Simulation summary

## MgCaSe₂ in R3̄m
HSE06 results
computed VBM–CBM gap: 3.38 eV